Computed values

Compound; Space group; System; Functional; Remark; Result; experimental value
film of monoclinic YTaO₄(001) on tetragonal Ba₂ZrO₄(110); -; -; r2SCAN+rVV10 with HSE06 band edges; -; "valence offset (film less substrate) -0.693 eV; conduction offset (film less substrate) 0.330 eV"; -
fluorite-type NiSi₂(110) contact on triclinic In₄Sn₃O₁₂(001), coincidence cell 2; -; -; r2SCAN+rVV10 with HSE06 band edges; this method failed a lab check: a barrier's change between two metals on one substrate; "electron barrier -0.338 eV; hole barrier 3.12 eV"; -
TiSi₂(111) (Fddd) on a rock-salt MgO(100) substrate; -; -; r2SCAN+rVV10; -; "shortest distance across 1.81 Å; interface dipole 1.59 eV"; -
fcc Ag(100) contact on tetragonal GeO₂(100); -; -; r2SCAN+rVV10 with HSE06 band edges; this method failed a lab check: a barrier's change between two metals on one substrate; "electron barrier -0.367 eV; hole barrier 4.12 eV"; -
AuPd on amorphous Al2O3; -; -; r2SCAN meta-GGA; "a learned potential made the glass; this method failed a lab check: effective work function on HfO₂"; effective work function 5.11 eV; -
single-layer WSi₂N₄ in contact with Sc(0001); -; -; r2SCAN+rVV10 with HSE06 band edges; this method failed a lab check: a barrier's change between two contacts, against spectra; "electron barrier 0.00837 eV; hole barrier 2.69 eV"; -
Ni(001) on HfO₂(1̄11) (baddeleyite structure); -; -; r2SCAN+rVV10 with HSE06 band edges; -; electron barrier 2.06 eV; Ni on HfO2: Schottky barrier for electrons = 3.4 eV (ALD film on (100) Si, internal photoemission)
film of zinc-blende BeTe(110) on tetragonal CuInS₂(110); -; -; r2SCAN+rVV10 with HSE06 band edges; -; "valence offset (film less substrate) 0.527 eV; conduction offset (film less substrate) 1.72 eV"; -
Y₅C₂Te₃; P6̄m2; partner: Mg(0001); r2SCAN+rVV10; -; work of adhesion to Mg(0001) by r2SCAN+rVV10 1.56 J/m²; -
cubic KCl(100) on a tetragonal K₂PtCl₄(001) substrate; -; -; r2SCAN+rVV10; -; "work of separation 0.213 J/m²; shortest distance across 3.03 Å; interface dipole 1.23 eV"; -
film of trigonal AlPO₄(101̄0) on rhombohedral MnTiO₃(011̄2), coincidence cell 2; -; -; r2SCAN+rVV10 with HSE06 band edges; -; "valence offset (film less substrate) -4.12 eV; conduction offset (film less substrate) 0.367 eV"; -
trinickel phosphide; I4̄; -; r2SCAN meta-GGA; -; formation energy -0.44 eV per atom; formation enthalpy = -52.57 kcal/mol (298 K)